Computed values

Task: estimate the HSE result for the V_O defect in α-BeO (total magnetic moment 0 μB for q = +2 and 1 μB for q = +1) (remark: such values missed their lab check).
Answer: reorganization energy in charge state +2, from the optimized geometry of charge state +1 2.04 eV, dimensionless Huang–Rhys coupling constant S for the defect relaxing in charge state +2 from its charge +1 geometry 30, effective phonon energy ħΩ in charge state +2, along the +2/+1 configuration coordinate 61 meV, reorganization energy in charge state +1, from the optimized geometry of charge state +2 2.04 eV, dimensionless Huang–Rhys coupling constant S for the defect relaxing in charge state +1 from its charge +2 geometry 26 and effective phonon energy ħΩ in charge state +1, along the +2/+1 configuration coordinate 71 meV

Q: What does RPBE//rev-vdW-DF2 give for the reaction RhCp(CO)2* → RhCp(CO)* + CO* on Rh(211) precovered with 7.9 NH per nm² (1.78 nm² surface supercell) (remark: the barrier may be too high, as the path starts above the reactants' lowest state)?
A: The ETS relative to the gas-phase reactant is 0.67 eV and the change in apparent activation energy relative to the clean surface, both measured from the gas phase is 3.12 eV.

Q: What does DD-PBE0 on HSE06 geometries give for a Si_As-Ga_As pair in zincblende GaAs (charge 0, spin 1/2, about C1 symmetry, nucleus: Ga with 3 As at 2.42 to 2.49 Å and 1 Ga at 2.50 Å, 2.5 Å from the atom with the most spin) (remark: sensitive to the k-mesh; the isotropic part lacks core polarization)?
A: The Fermi contact term for ⁶⁹Ga is 154 MHz and the Ga-69 dipolar hyperfine constant A_dip (A∥ = A_iso + 2A_dip) is 27.9 MHz.

Q: What does PBE0-D3(BJ)//ωB97X-D3(BJ) give for the reactant complex of the gas-phase protolysis PtCl2(CO)2 + CH3SH → Pt(CH3S)Cl(CO)2 + HCl (singlet) (remark: not checked against measurements)?
A: The 298 K enthalpy referenced to the isolated reactants is -23.9 kJ mol⁻¹.

Task: estimate the DD-PBE0 on HSE06 geometries result for a F_i-Li_Zn pair in InGaZnO4 (P2/m, No. 10) (Ga and Zn ordered in rows, charge -1, spin 1/2, about C1 symmetry, nucleus: O with 2 Ga at 1.82 to 2.14 Å and 1 Zn at 2.12 Å, with the most spin).
Answer: ¹⁷O A_iso -40.8 MHz, anisotropic part b of the ¹⁷O hyperfine interaction (A∥ = a_iso + 2b) -113 MHz, quadrupolar coupling constant χ of oxygen-17 -10.9 MHz and N↑ − N↓ in the atom's Voronoi cell 0.703 electrons

Q: What does RPBE//r2SCAN+rVV10 give for a neutral Ge atom on In's site in clean InAs(110) (1.57 nm² cell) (remark: r2SCAN+rVV10 missed its lab check)?
A: The segregation energy from the sixth atomic layer to the top atomic layer, negative if favourable is -0.28 eV, the energy change on moving the atom from the sixth layer to the second layer is -0.01 eV, the 6th-to-3rd-layer segregation energy, negative when segregation is favoured is -0.07 eV and the segregation energy to the 4th atomic layer from the 6th (negative = energetically favored) is 0.00 eV.

Q: What does HSE06 on r2SCAN+rVV10 geometries give for tetragonal (P42/nmc) Hf0.5Zr0.5O2 with Ba on 3.12% of the cation sites and compensating vacancies on 1.56% of the O sites (clamped to the polar phase's (001) plane at -1% biaxial strain, in its own lowest orientation, one quasi-random Zr16Hf15BaO63 cell) (remark: not checked against measurements; the tetragonal cell is distorted, and is tetragonal only on average)?
A: The HOMO energy relative to the polar Pca2_1 film, anion-aligned is -0.05 eV and the conduction band edge relative to that of the polar Pca21 film, with levels aligned at the anions is 0.04 eV.

Q: What does r²SCAN give for an O atom (bonded to 1 In and 3 Zn; 3.18 Å from the defect) at an O vacancy (charge +2; the missing O was bonded to 1 In and 3 Zn; nearest metals Zn at 2.5 Å, In at 2.8 Å, Zn at 2.9 Å, Zn at 3.0 Å and Zn at 3.1 Å) in a-InZnO (In:Zn = 1:2) (remark: such values missed their lab check; a learned potential made the glass)?
A: The nuclear quadrupole coupling constant C_Q of ¹⁷O is 2.97 MHz and the quadrupolar asymmetry parameter ηQ is 0.70.

Task: estimate the harmonic transition-state theory on rev-vdW-DF2 result for Al–N(CH3)2 bond cleavage in Al(N(CH3)2)(C2H5)* to Al(C2H5)* + N(CH3)2* on the Al-terminated (110) surface of D023-ZrAl3 (remark: this method missed its lab check on barriers).
Answer: 200 °C forward rate constant, log10(k/s⁻¹) 6.1, 300 °C forward rate constant, log10(k/s⁻¹) 7.5, 400 °C forward rate constant, log10(k/s⁻¹) 8.4 and 300 °C reverse rate constant per site at unit coverages, log10(k/s⁻¹) 6.4

Task: estimate the rev-vdW-DF2 result for the reaction Ni(CH2CHCH2)2* → Ni(CH2CHCH2)(CH2CCH2)* + H* on Ni-terminated δ-Ni2Si(100) (axes b < a < c) precovered with 4.8 I per nm² (1.05 nm² cell) (remark: the barrier may be too high, as the path starts above the reactants' lowest state; the layer rearranges into a higher form than its reference, and a lower one may exist).
Answer: d(C–H) at the transition state for the bond being cleaved 1.67 Å, abs(ν_imag) at the TS, rigid slab 823 cm^-1, net charge on the adsorbate at the saddle point (Bader partitioning) -0.32 e and E_ZPE(TS) − E_ZPE(IS) -0.18 eV

Q: What does r2SCAN-D4/SMD//B3LYP-D4 give for the aqueous cleavage of the Si-Si bond of Si(OH)3-SiH2CH3 (a cluster model of carbon-doped silicon) by F⁻ (plus 3 explicit H2O, etchant conc. 1 M, proceeding associatively) (remark: this method missed its lab check)?
A: The activation free energy at 25 °C (largest rise from the reactants or any earlier minimum) is 72.6 kJ mol⁻¹ and the lg(k/s⁻¹) per bond from Eyring theory at 25 °C and c(etchant) = 1 mol/L is 0.1.

Q: What does PBEsol on rescaled r2SCAN geometries give for the V_Al–Br complex in OsAl (Pm-3m, No. 221) (Br coordinated by 8 Os and 6 Al) (remark: not checked against measurements; the small cell strains the interstitial, raising its energy; the lone vacancy reconstructs, with one Os atom moved from its own site to a site of Al)?
A: The binding energy Eb between the vacancy and the Br interstitial (zero-point vibrations omitted, positive if binding is favourable) is 6.22 eV and the trapping energy of interstitial bromine at the vacancy (positive if trapping is favourable, including r2SCAN zero-point energy) is 6.25 eV.